Computed values

W2Pt4Ni3 (C2/m), -2.4% uniaxial strain along [100]
functional: optB86b-vdW
DOS within ~0.2 eV of E_F: 0.472 states/eV per atom

Co6BaAs2 (P4/mmm)
functional: hybrid DFT (HSE06)
DOS within ~0.2 eV of E_F: 0.243 states/eV per atom
spin polarization ratio near the Fermi energy: -5.54 %
highest spin magnetic moment among all atomic sites: 2.027 μB

Al4CuNiIr2 (Amm2)
functional: DFT (r2SCAN)
DOS within ~0.2 eV of E_F: 0.291 states/eV per atom
shear modulus (VRH average): 88.87 GPa
polycrystalline Young's modulus (Hill): 232.0 GPa
VRH Poisson's ratio: 0.305
longitudinal sound speed in the polycrystalline material: 5.674 km s⁻¹
transverse sound velocity v_t of the polycrystalline aggregate: 3.004 km s⁻¹

Ti3S4Te2 (P-3m1), -2.25% biaxial strain in the (0001) plane
functional: mBEEF
DOS within ~0.2 eV of E_F: 0.369 states/eV per atom

LaGaAsBi (C2221), at 1.5 GPa
functional: DFT-PBEsol
DOS within ~0.2 eV of E_F: 0.090 states/eV per atom

Fe2CrCSn (P4/mmm), -2% biaxial strain in the (001) plane
functional: MGGAC
DOS within ~0.2 eV of E_F: 0.632 states/eV per atom
spin polarization ratio near the Fermi energy: -37.91 %
highest spin magnetic moment among all atomic sites: 2.197 μB

Pt7Co2 (P-31m)
functional: DFT (LDA)
DOS within ~0.2 eV of E_F: 1.203 states/eV per atom
spin polarization ratio near the Fermi energy: -37.18 %
highest spin magnetic moment among all atomic sites: 1.969 μB

RuSi (Pmmn)
functional: vdW-DF-cx
DOS within ~0.2 eV of E_F: 0.493 states/eV per atom
average Fermi velocity: 3.771 10⁵ m/s

Al4Ag5 (I4/mmm)
functional: SCAN+rVV10
DOS within ~0.2 eV of E_F: 0.341 states/eV per atom

gamma′-Co3Nb, +0.8% uniaxial strain along [001]
functional: WC
DOS within ~0.2 eV of E_F: 0.989 states/eV per atom
average Fermi velocity: 2.605 10⁵ m/s

Al2NiCuCo4 (Cmmm)
functional: DFT (LDA)
DOS within ~0.2 eV of E_F: 1.330 states/eV per atom
spin polarization ratio near the Fermi energy: -67.72 %
highest spin magnetic moment among all atomic sites: 1.096 μB

Pb2AgAu2Cu3 (Amm2)
functional: DFT-PBEsol
DOS within ~0.2 eV of E_F: 0.316 states/eV per atom

BaNbP2 (R-3m)
functional: DFT (r2SCAN)
DOS within ~0.2 eV of E_F: 0.610 states/eV per atom
average Fermi velocity: 3.758 10⁵ m/s

Al2Ni3PdTa2 (P3m1)
functional: DFT (r2SCAN)
remark: doubtful: the average over energy may be far from the value at the Fermi level itself, and can even change the other way
DOS within ~0.2 eV of E_F: 0.501 states/eV per atom

Pt5Co3 (Pmm2), on the lattice of Co3Ni5
functional: DFT-PBEsol
DOS within ~0.2 eV of E_F: 1.041 states/eV per atom
spin polarization ratio near the Fermi energy: -9.10 %
highest spin magnetic moment among all atomic sites: 1.615 μB

Ru2USi2 (I4/mmm)
functional: DFT (r2SCAN)
remark: not the ground state
DOS within ~0.2 eV of E_F: 0.520 states/eV per atom
spin polarization ratio near the Fermi energy: 13.05 %
highest spin magnetic moment among all atomic sites: 2.257 μB
experiment: ordered moment 0.03 μB (for U, low temperature ordered moment)